r2SCAN+rVV10 gives a surface Ti atom (bonded to 3 N, and to O of the adsorbate; level with the adsorbate-free surface's top heavy atom; one of 6 alike) beside reacted RuO4 (split into Ru (on Ti) and 4 × O (on Ti)) on bare TiN(111), ending in Ti (areal coverage of 1.08 per square nanometer) (remark: other products may be lower) a minimum Ti–N bond length of 2.06 Å, a d_max(Ti–N) of 2.14 Å and a Ti(surface)-O(adsorbate) bond distance of 1.94 Å.